Simulation summary

HSE06 ΔSCF run on SiO2/Si(001), Si atom (bonded to 1 O at 1.64 Å and 3 Si at 2.40 to 2.58 Å; 1.3 Å from the defect's centre; 0.6 Å into the Si from the interface) at an O vacancy (charge 0; 0.3 Å into the Si from the interface) in a stack (remark: atoms' shifts narrowly missed their lab check; one small model of the interface; the frozen core made Si's shifts 12% too large in test molecules) finished: Si 2p core-level shift relative to the same atom in the defect-free structure = -0.69 eV
RPBE//rev-vdW-DF2 run on intermetallic IrAl (100) in #221, outer planes as cut: Al/Ir/Al/Ir at depths of 0.0/1.5/3.0/4.5 Å (remark: not checked against measurements) finished: γ_surf (at mid-range chemical potentials) = 2.4 J/m^2
DD-r²SCAN run on 4H-silicon carbide in #186, Pt interstitial (Pt(i)), net spin 0 μB at charge +2 and 1 μB at charge +1 finished: (2+/1+) CTL above the VBM = 0.74 eV, (2+/1+) CTL below the CBM = 2.76 eV
r²SCAN+rVV10 run on non-polar orthorhombic (Pbcn) HfO2 with Al on 6.25% of the cation sites and Nb on 6.25% of the cation sites, stress-free, one quasi-random Hf28Al2Nb2O64 cell finished: mean atomic charge of Al from Bader analysis = 2.60 e, mean atomic charge of Hf from Bader analysis = 2.74 e, mean atomic charge of Nb from Bader analysis = 2.90 e, mean atomic charge of O from Bader analysis = -1.37 e
r²SCAN ΔSCF on r²SCAN+rVV10 geometries run on Al2O3(0001) (α phase, clean surface), surface O atom (bonded to 2 Al, and to Ta of the adsorbate; 0.3 Å above the adsorbate-free surface's top heavy atom) beside reacted Ta(NMe2)5 (split into C8H24N4Ta (on Al and O) and C2H6N (on Al)), coverage 0.73 per nm² (remark: its lab check passed, but had no case like this; other products may be lower) finished: O 1s BE (vs. E_vac of the adsorbate-free surface, one-point calibration to experiment) = 535.82 eV, EB(O 1s) − EB(substrate O 1s) = 0.49 eV, ΔBE_initial(O 1s) vs. substrate peak = 0.93 eV, final-state component of the O 1s CLS (referenced to the substrate line) = -0.44 eV
DFT-HSE06 run on hexagonal gallium nitride, Ga-site W (WGa), in its lowest form at each charge (remark: not checked against measurements) finished: defect level E(+3/+2) − Ev, hydrostatic strain with ΔV/V₀ = -1.5% = 1.402 eV, defect level E(+3/+2) − Ev, hydrostatic strain with ΔV/V₀ = +1.5% = 1.493 eV, Fermi level above EV at which the stable charge state changes between +3 and +2, with -2% biaxial strain in the (001) plane = 1.301 eV, Fermi level above EV at which the stable charge state changes between +3 and +2, with +2% biaxial strain in the (001) plane = 1.461 eV, (+3/+2) charge transition level above the VBM at -1% strain under uniaxial stress along [100], most favorable defect orientation = 1.375 eV, (+3/+2) charge transition level above the VBM at +1% strain under uniaxial stress along [100], most favorable defect orientation = 1.425 eV
DFT-r2SCAN run on Hf-substituted InGaZnO4 (R3m, 11.1% of the Ga sublattice, 1.4×10²¹ cm⁻³), crystal with Ga and Zn in separate layers, periodic array of neutral dopants, at the undoped r2SCAN lattice, no spin-orbit coupling (remark: not checked against measurements) finished: Fermi-surface band velocity as a fraction of the undoped band's, corrected for folding by the dopant superlattice = 0.99, Bloch spectral weight of the unfolded band at the Fermi level EF = 98 %, hafnium admixture in the band at the Fermi energy = 1.1 %, projection of the pristine host band onto the atom the dopant replaces, at the Fermi surface = 1.8 %
HSE06 ΔSCF on r²SCAN geometries run on amorphous multicomponent oxide with In, Ga and Zn cations in a mole ratio of 1:3:2, nearest metal to an H on metal at interstitial H (charge -1) (remark: not checked against measurements; a learned potential made the glass; without the cell's charged background, about 0.2 eV higher per unit of positive charge; some sites aren't minima in HSE06; some sites include a lasting rearrangement of the glass; most sites probably have a lower form) finished: avg. ΔBE(Zn 2p) (10 Zn sites, vs. mean Zn BE of the defect-free film) = -0.10 eV, Zn 2p XPS binding-energy shift from the element's average in the defect-free film (lowest of 10 sites occupied by Zn) = -0.43 eV, Zn 2p binding energy minus its mean over Zn atoms in the defect-free film, highest of 10 sites where the atom in question is Zn = 0.29 eV
r²SCAN-D4//PBE0-D3(BJ) run on gas-phase reaction YI3 → YI2 + I (remark: not checked against measurements) finished: reaction enthalpy for bond cleavage at 298 K = 372.5 kJ mol⁻¹
DFT-PBEsol run on superlattice built from repeated rutile TiO2/GeO2 (001) bilayers, 2 and 1 cation planes in turn, stress-free, space group P21/c, the ideal rutile cell's axes a ≤ b (remark: not checked against measurements) finished: cell length a = 4.538 Å, unit-cell edge length b = 4.539 Å, lattice constant c = 2.933 Å, cell volume per formula unit = 30.21 Å³, maximum lattice angle deviation from 90° = 0.2 deg
rev-vdW-DF2//r²SCAN+rVV10 run on HfCp(NMe2)3 adsorbed on Ge(100)-(2×1), with one Cl on each dimer atom, coverage 0.78 per nm², intact (remark: not checked against measurements; the gap nearly closes, so it's sensitive to the cell and method; at best metastable, as a reacted form is lower in r2SCAN+rVV10) finished: ΔE_ads (negative means binding) = -0.62 eV
DFT-HSE06 run on monoclinic zirconia in #14, Zr-site Sn (SnZr), charge +1, spin 1/2, about C1 symmetry, nucleus: Zr with 7 O at 2.05 to 2.27 Å, 2.27 Å from the atom with the most spin (remark: the isotropic part is numerically unsure by about 3 MHz; the isotropic part lacks core polarization) finished: ⁹¹Zr principal hyperfine coupling constant of smallest magnitude = 8.03 MHz, ⁹¹Zr principal hyperfine coupling constant of intermediate magnitude = 8.75 MHz, largest-magnitude principal value of the ⁹¹Zr hyperfine tensor = 10.0 MHz
r²SCAN ΔSCF on r²SCAN+rVV10 geometries run on bare (-111) surface of monoclinic HfO2, F atom (bonded to 3 Hf of the surface) of reacted WF6 (split into F5W (on Hf and O) and F (on Hf)), coverage 0.76 per nm² (remark: its lab check passed, but had no case like this; other products may be lower) finished: F 1s BE (vs. E_vac of the adsorbate-free surface, one-point calibration to experiment) = 690.62 eV
RPBE//r²SCAN+rVV10 run on FeCl2(10-14), reaction Fe(acac)2* → Fe vacancy + Fe(acac)2(g) at a top Fe atom (originally bonded to 5 Cl), 1.50 nm² cell (remark: not checked against measurements; includes a rearrangement of the surface; its electronic state is in doubt; the vacancy's form may be peculiar to r2SCAN+rVV10) finished: energy change on desorption of the etch product = -1.70 eV
r²SCAN+rVV10//rev-vdW-DF2 run on RuO(C2H5)F3 adsorbed on Ru(0001) (remark: the same calculation in rev-vdW-DF2 missed its lab check) finished: reaction energy of formation from solid ruthenium and the gases CH4, HF, H2O and H2 = 0.52 eV
DFT-r2SCAN run on Ge-substituted Pbca Hf0.5Zr0.5O2 (antipolar orthorhombic), Ge/(all cations) = 6.25%, clamped to the polar phase's (001) plane at +2% biaxial strain, in its own lowest orientation, one quasi-random Hf15Zr15Ge2O64 cell (remark: not checked against measurements) finished: shortest pseudocubic lattice parameter = 4.928 Å, intermediate-length cell edge in the pseudocubic setting = 5.129 Å, largest of the three pseudocubic cell lengths = 5.408 Å
HSE06 on r²SCAN geometries run on 4H-SiC (P63mc) with B on 2.78% of the Si sites (1.3×10²¹ cm⁻³), periodic array of neutral dopants, site beside 4 C (hexagonal), at the undoped r2SCAN lattice, site symmetry 3m, no spin-orbit coupling (remark: not checked against measurements; another form is close in energy, and other methods may prefer it) finished: hole–dopant scattering potential (rms matrix element × cell volume) for states 0.79 Å⁻¹ apart and 0.27 eV from the band edge = 62 eV Å³
DFT-HSE06 run on O on Se's site in free-standing monolayer WSe2 (2H) under 2% biaxial compression (remark: a lower bound, as the guest's own compounds aren't counted; not checked against measurements) finished: defect formation energy in the neutral charge state, W-rich limit, O2 gas as the O reservoir = -2.66 eV, defect formation energy in the neutral charge state, Se-rich limit, O2 gas as the O reservoir = -1.71 eV
r²SCAN on r²SCAN+rVV10 geometries run on borophosphosilicate glass with three B and two P to 14 Si (modelled as Si28B6P4O75), reaction P-O + H2O → P-OH + H-O of one molecule with one P-O bond, at one 1.58 Å bond picked for a low transition state, with the attacked P bonded to 4 O, and the leaving O to 1 P and 1 Si at an angle of 131° to the bond (remark: barely checked against measurements; the glass is a bond-switching model; other bonds change too; probably about 0.2 eV too low, to judge by coupled cluster on molecules; the highest of 3 saddles; the H passes by way of another atom; a higher saddle may lie on the way) finished: ΔE‡ (relative to the separated gas molecule and glass) = 0.88 eV
r²SCAN+rVV10 run on a 4-atom Au cluster on bare ZrN(100), lowest heaped or upright form (remark: the program warned about an electronic state) finished: min. d(Au–Au), intracluster = 2.70 Å, nearest-neighbour distance to surface Zr = 2.73 Å, cluster net charge from Bader analysis = -2.21 e, cluster-projected net spin moment, Hirshfeld scheme = 0.0 μ_B, cluster adhesion energy referenced to the unrelaxed gas-phase cluster in its supported shape (positive means bound) = 7.84 eV
HSE06 (partly with r²SCAN force constants) + T-matrix and Boltzmann transport run on c-boron nitride, C interstitial (C(i)), charge +1, 1 unpaired electron, no free-carrier scattering (remark: the same calculation in r2SCAN missed its lab check on dopants that give free carriers; the defect's scattering is probably a little low; leaves out scattering by the defect's spin or reorientation; from a small supercell, whose images affect the defect strongly) finished: kL (300 K, defect conc. 1e17 cm⁻³) = 903 W m-1 K-1, phononic thermal conductivity at room temperature with 1 × 10¹⁸ defects per cubic centimeter = 882 W m-1 K-1, lattice heat conductivity for 1 × 10¹⁹ defects per cubic centimeter at room temperature = 742 W m-1 K-1, phonon thermal conductivity at room temperature and a defect density of 1 × 10²⁰ cm⁻³ = 409 W m-1 K-1, lattice thermal conductivity κL (300 K, 1e21 defects/cm³) = 158 W m-1 K-1
rev-vdW-DF2 run on C2H2 adsorbed on Si-terminated tetragonal MoSi2(112) finished: ΔZPVE on adsorption = 0.1 eV, q_ads (Bader) = -1.70 e, adsorption-induced work function shift Δφ for a surface area of 1.24 nm² per adsorbate = -0.18 eV, highest harmonic vibrational frequency of the adsorbate = 3020 1/cm
r²SCAN+rVV10 run on O_N–V_Ga complex at the 180° domain wall parallel to (21-30) in wz-GaN, an IDB* with a kink every 2½ cells, whose step moves those kinks, charge -2, defect at (0.333, 0.667, 0) and (-0.333, 0.333, 0) of the non-polar parent's cell, one defect per 87 Å² of wall (remark: not checked against measurements; uncorrected for its images' field, which can attract the wall) finished: energy of attraction between the defect and the domain wall (negative if they repel) = 0.602 eV, abs(E_domain 1 − E_domain 2) of the defect = 0.000 eV
RPBE run on Au_2 on NH-terminated TiN(111), NH filling every site of the next N layer, unreacted with the surface (remark: the same calculation in r2SCAN+rVV10 missed its lab check; an idealized termination) finished: energy of the heaped or upright form less the flat-lying form = -0.10 eV